{"compound": "Cu₄KAsS₄", "space_group": "P2₁", "system": "As-on-Cu antisite defect, site 2a: 0.42 0.12 0.87", "method": "r²SCAN with HSE06 band edges", "remark": "further charges may be stable", "unpaired electron number in the q = +2 state": 0.00, "unpaired electron number in the q = 0 state": 0.00, "unpaired electron number in the q = -1 state": 1, "unpaired electron number in the q = -2 state": 0.00}
{"compound": "Fe3Ni", "space_group": "R-3m", "system": "(10-11) surface, ending in half a plane of FeNi over 2 Fe", "method": "r2SCAN", "work function Φ [eV]": 4.35}
{"compound": "w-AlN", "system": "Ga–Zn defect pair (Ga_Al–Zn_Al)", "method": "HSE06", "total spin moment for q = +1 [μ_B]": 2, "total spin moment for q = 0 [μ_B]": 1, "total spin moment for q = -1 [μ_B]": 0}
{"compound": "Zr₃Y₄O₁₂", "space_group": "P-1", "system": "vacant O site, lattice site 2i, frac. coords [0.17, 0.43, 0.57]", "method": "HSE06", "remark": "further charges may be stable", "(+/2+) charge transition level above the VBM [eV]": 3.91, "(+/2+) charge transition level below the CBM [eV]": 1.91, "(0/+) charge transition level above the VBM [eV]": 4.20, "(0/+) charge transition level below the CBM [eV]": 1.62, "(2−/0) charge transition level above the VBM [eV]": 5.18, "(2−/0) charge transition level below the CBM [eV]": 0.65}
{"compound": "FeTmO₃(100)", "space_group": "Pnma", "system": "top layer 2 O, then Tm, from the bulk band edges", "method": "r²SCAN+U", "remark": "4f levels left out", "ionization energy [eV]": 6.29}
{"compound": "PrOsPO", "space_group": "P4/nmm", "method": "r2SCAN", "DOS(EF) (with SOC) [per eV per atom]": 0.17}
{"compound": "Al₂Sr₃As₄(110)", "space_group": "C2/c", "system": "top layer Sr, then As, from the bulk band edges", "method": "r²SCAN+rVV10", "E_vac − E_CBM [eV]": 1.79}
{"compound": "RuPr₆Br₁₀(011)", "space_group": "P-1", "system": "top layer Br, then Br (out of PrBr), Br, Pr, Pr (out of PrBr) and PrBr, from the bulk band edges", "method": "r²SCAN+rVV10", "remark": "4f levels left out", "ionization energy [eV]": 4.03}
{"compound": "chalcopyrite SnMgAs₂", "system": "Fe incorporated on the Sn sublattice, at the chemical potential limit most favorable to the defect", "method": "r²SCAN+rVV10 with HSE06 band edges", "defect formation enthalpy with the Fermi energy at midgap [eV]": 1.57}
{"compound": "Ca₂Ge₃O₈", "space_group": "C2/m", "method": "r²SCAN with HSE06 band edges", "p-type pinning energy E_pin(p) − E_VBM [eV]": 1.05, "n-type doping limit below the CBM [eV]": 0.28}
{"compound": "bixbyite Sc₂O₃", "system": "diffusion of interstitial F, q=-1", "method": "HSE06", "remark": "this method missed its lab check", "migration barrier in all three dimensions [eV]": 2.12}
{"compound": "Cr₂GeS₄(110)", "space_group": "Fd-3m", "system": "top layer CrGeS₂, then S", "method": "r2SCAN", "work function Φ [eV]": 4.61}